Compound; Space group; Case; Theory; Remark; Result
TaVN2; Imm2; -; PET-OMat-S (machine-learned potential); -; bulk modulus K 336 GPa
K2Mg3Ga3; R3m; -; PBE+D3; doubtful: it includes the strain energy of another functional's geometry; formation energy per atom 0.07 eV/atom
ZrWC; P3m1; -; DFT-PBE; -; lowest zone-center optical phonon frequency (negative if imaginary) 128.6 cm^-1
Ba2CdTeS6; I4/m; at a pressure of 1.5 GPa; DFT-PBEsol; -; "lattice parameter a 6.604 Å; cell parameter along the c axis 11.43 Å; ρ 4.713 g/cm³; average distance from each atom to its closest neighbor 2.662 Å; shortest Te nearest-neighbour distance 2.584 Å; longest Te–neighbour distance in the first coordination sphere 2.662 Å"
ReC2; P63/mmc; -; PET-OMAD-S (machine-learned potential); -; volume 9.2 A^3/atom
Zn3SeTe2; P3m1; -; AM05; -; Debye temperature from elastic wave velocities 238.0 K
ordered ScAl0.5Ga0.5Sb2; P4/mmm; -; PBE+SOC; -; density of states within about 0.2 eV of the Fermi energy 0.500 states/eV per atom
ScBN2; Cm; (001) in-plane biaxial strain of +2%, no out-of-plane cell relaxation; DFT-PBE; -; "average distance from each atom to its closest neighbor 1.720 Å; shortest B nearest-neighbour distance 1.425 Å; longest B–neighbour distance in the first coordination sphere 1.711 Å"